compound & space group & system & theory & average volume per atom [Å^3/atom] \\
\hline
Hf3N6VZr2 & P3m1 & (0001) biaxial strain, ε = +1% & GGA-PBEsol & 11.2 \\
In2NSb & P3m1 & - & SevenNet-l3i5 (machine-learned potential) & 23.0 \\